DFT results

Formula & Symmetry & Case & Method & Remark & Result \\
\hline
ordered SbSe1.5S0.5 & Cm, #8 & - & MS1 & doubtful: it includes the strain energy of another functional's geometry & ΔE_mix vs. C2/m SbSe2 and C2/m SbS2 -4.181 meV atom⁻¹ \\
Al2CuNiRu & I4mm, #107 & uniaxially strained by -1.2% along [110] & LAK & - & density of states within about 0.2 eV of the Fermi energy 0.414 states/eV per atom \\
Ga4AlSb5 & I-4m2 & - & r2SCAN & - & orientationally averaged effective hole mass (harmonic average) 0.089 m_e \\
AlRuTi4C2 & P-6m2, #187 & - & PET-OMat-S (machine-learned potential) & - & mean atomic volume 13.4 Å³ per atom \\
NbSc2LiO6 & R3, #146 & (0001) in-plane biaxial strain of +4.5% & PBEsol & - & mean atomic volume 12.1 Å³ per atom \\
Sr4BaO5 & I4/mmm & - & r2SCAN+D4 & - & static dielectric constant κ 26.1 \\
Os2SrO6 & P-31m, #162 & (0001) in-plane biaxial strain of +0.5% & HSE06 & - & mean atomic volume 13.9 Å³ per atom \\
Sn2Cu & Fm-3m, #225 & - & RPA@r2SCAN & - & formation energy per atom 0.04 eV atom⁻¹ \\
BiScBa2O6 & R-3, #148 & (0001) in-plane biaxial strain of -1% & r2SCAN & doubtful; without LO-TO splitting & highest-frequency Γ mode without LO–TO splitting 729 cm⁻¹ \\
InZn5Te & P4/mmm, #123 & - & MACE-MPA-0 (machine-learned potential) & - & C11 52.73 GPa; C12 23.87 GPa; C13 36.10 GPa; C33 67.53 GPa; C44 -10.24 GPa \\
PbS2 & I4/mcm, #140 & lattice parameters set to PbSe2 values & r2SCAN & - & average nearest-neighbour interatomic distance 2.480 Å; mean radius of the first coordination shell around the sulfur site 2.092 Å \\
Pb8SSe3Te4 & R-3m, #166 & - & HSE06 & - & CBM effective mass 0.15 m_e \\
PtAg3Mg4Sb4 & P-43m, #215 & - & r2SCAN & - & crystal density 6.840 g/cm³; average nearest-neighbour interatomic distance 2.742 Å; cell parameter a 6.445 Å; average nearest-neighbor distance around Pt (CN = 8) 2.726 Å; average nearest-neighbor distance around Ag (CN = 8) 2.813 Å \\
BrCl & Cmcm, #63 & (100) in-plane biaxial strain of -0.5% & PBEsol+D4 & doubtful: it relaxed to a cell whose proportions differ from the given one's by over 8% & lowest optical-branch frequency at the BZ center (negative for an imaginary mode) 46.61 cm⁻¹ \\
VAg3Te4 & P-43m, #215 & - & PBEsol & - & lowest optical-branch frequency at the BZ center (negative for an imaginary mode) 33.61 cm⁻¹ \\
ordered Ga0.5Al0.5Se & P-6m2, #187 & lattice parameters set to GaAlTe2 values & HSE06+D3 & without LO-TO splitting & highest-frequency Γ mode without LO–TO splitting 426 cm⁻¹ \\